Relaxed structures from a DFT study of Co(tmeda)(CH3)Cl adsorbed on Co(0001)

They can include metastable forms and reference structures, such as a clean host or a free molecule. Learned potentials proposed many of the starting structures, and made any amorphous part.

A slab (C7ClCo101H19N2, net moment 166.9 μB), relaxed in rev-vdW-DF2 with the first 50 atoms held:
130
Lattice="12.3913 0 0 -6.1956 10.7311 0 0 0 25" pbc="T T F"
Co 0 1.431 6
Co 2.478 1.431 6
Co 4.956 1.431 6
Co 7.435 1.431 6
Co 9.913 1.431 6
Co -1.239 3.577 6
Co 1.239 3.577 6
Co 3.717 3.577 6
Co 6.196 3.577 6
Co 8.674 3.577 6
Co -2.478 5.723 6
Co 0 5.723 6
Co 2.478 5.723 6
Co 4.957 5.723 6
Co 7.435 5.723 6
Co -3.717 7.87 6
Co -1.239 7.87 6
Co 1.239 7.87 6
Co 3.717 7.87 6
Co 6.196 7.87 6
Co -4.957 10.016 6
Co -2.478 10.016 6
Co 0 10.016 6
Co 2.478 10.016 6
Co 4.957 10.016 6
Co 1.239 0.715 8.001
Co 3.717 0.715 8.001
Co 6.196 0.715 8.001
Co 8.674 0.715 8.001
Co 11.152 0.715 8.001
Co 0 2.862 8.001
Co 2.478 2.862 8.001
Co 4.957 2.862 8.001
Co 7.435 2.862 8.001
Co 9.913 2.862 8.001
Co -1.239 5.008 8.001
Co 1.239 5.008 8.001
Co 3.717 5.008 8.001
Co 6.196 5.008 8.001
Co 8.674 5.008 8.001
Co -2.478 7.154 8.001
Co 0 7.154 8.001
Co 2.478 7.154 8.001
Co 4.957 7.154 8.001
Co 7.435 7.154 8.001
Co -3.717 9.3 8.001
Co -1.239 9.3 8.001
Co 1.239 9.3 8.001
Co 3.717 9.3 8.001
Co 6.196 9.3 8.001
Co -0.002 1.425 10.043
Co 2.476 1.431 10.034
Co 4.952 1.432 10.029
Co 7.431 1.435 10.031
Co 9.911 1.427 10.042
Co -1.246 3.568 10.033
Co 1.235 3.568 10.03
Co 6.194 3.578 10.037
Co 8.674 3.579 10.039
Co -2.482 5.735 10.048
Co -0.007 5.709 9.987
Co 7.431 5.724 10.033
Co 1.24 7.899 10.038
Co 3.718 7.871 10.027
Co 6.198 7.87 10.032
Co -2.486 10.013 10.038
Co 4.956 10.02 10.037
Co 3.713 3.603 10.072
Co 2.49 5.719 10.062
Co 4.931 5.711 10.073
Co -3.709 7.872 10.072
Co -1.253 7.872 10.059
Co -4.948 10.01 10.052
Co 0.007 10.002 10.084
Co 2.457 10.009 10.069
Co 1.22 4.985 11.941
Co 0.055 7.089 11.916
Co 1.236 0.719 11.983
Co 3.716 0.745 11.963
Co 8.68 0.741 11.963
Co 11.151 0.718 11.989
Co 6.185 0.755 11.966
Co -0.009 2.854 11.977
Co 2.465 2.851 11.969
Co 4.957 2.869 11.971
Co 7.435 2.869 11.979
Co 9.911 2.869 11.985
Co -1.245 4.991 11.953
Co 6.197 5.003 11.968
Co 8.665 5.001 11.977
Co 7.412 7.141 11.966
Co 2.489 7.178 11.957
Co 4.957 7.172 11.957
Co -3.725 9.314 12.032
Co -1.232 9.347 12.03
Co 3.74 9.31 11.965
Co 6.194 9.3 11.979
Co -2.475 7.128 12.057
Co 3.682 5.024 12.193
Co 1.24 9.307 12.225
H 1.839 10.186 13.83
Co -0.184 8.127 13.867
H 0.903 5.036 14.13
Cl -2.543 8.387 14.086
H 2.589 6.997 14.406
C 1.247 9.406 14.409
H 5.719 5.08 14.523
H -1.381 5.214 14.514
N 3.6 5.162 14.508
H 5.032 6.731 14.539
H 2.549 3.323 14.731
H 4.32 3.202 14.763
C 4.911 5.707 14.927
C 2.564 6.097 15.045
H 2.005 8.885 15.011
C 3.466 3.811 15.091
C 1.157 5.518 15.098
H 0.593 10.026 15.052
N 0.069 6.498 15.386
C -1.179 5.703 15.48
H -2.022 6.36 15.72
H 1.106 4.725 15.871
H 4.983 5.728 16.034
H 2.876 6.396 16.067
H 3.456 3.857 16.199
H -1.081 4.926 16.263
C 0.287 7.152 16.694
H 1.189 7.774 16.674
H -0.575 7.795 16.917
H 0.386 6.397 17.498
